r²SCAN ΔSCF on r²SCAN+rVV10 geometries gives a surface W atom (bonded to 10 W, and to N of the adsorbate; 0.1 Å above the adsorbate-free surface's top heavy atom; one of 2 alike) beside intact adsorbed N2 on W(110) (clean surface) (θ = 0.88 nm⁻²) (remark: its lab check passed, but had no case like this) a BE(W 4f7/2) relative to the Fermi edge with single-line experimental calibration of 31.48 eV, a XPS chemical shift of W 4f7/2 from the substrate component of 0.09 eV, an initial-state contribution to the W 4f7/2 core-level shift relative to the substrate peak of 0.22 eV and a W 4f7/2 final-state shift vs. the substrate line of -0.13 eV.
r²SCAN ΔSCF predicts that a W atom (bonded to 2 O at 2.17 to 2.18 Å and 7 W at 2.75 to 3.25 Å; in the electrode's outer plane that the polarization points towards) in a stack of orthorhombic Hf0.5Zr0.5O2 capacitor with W(001) electrodes (remark: atoms' shifts narrowly missed their lab check; one small model of the interface) has a W 4f7/2 XPS peak position in binding energy (EF = 0, calibrated to one measured peak) of 31.19 eV and a W 4f core-level shift relative to the mean binding energy inside the electrode of 0.22 eV.